| Crystal | Symmetry | Method | Remark | Highest Γ-point phonon frequency [cm-1] |
|---|---|---|---|---|
| RbBrF2 | P63/mmc, no. 194 | PBE0-1/3+SOC | without LO-TO splitting | 520 |